According to r2SCAN on HSE06 geometries, vanadium replacing Y in C-type yttria (charge -1, spin 3/2, on the Y site with 6 O at a mean 2.28 Å, about S6 symmetry, nucleus: V with 6 O at 2.27 Å, part of the defect and with the most spin) has a spin density integrated over the atom's Voronoi cell of 2.731 electrons. According to r2SCAN+rVV10, t-phase HfO₂ (space group P42/nmc) with 6.25 cation% Ca and 6.25 cation% W (σ = 0, single SQS configuration, Hf₂₈Ca₂W₂O₆₄) (remark: the tetragonal cell is distorted, and is tetragonal only on average) has an average volume per cation of 33.59 Å3.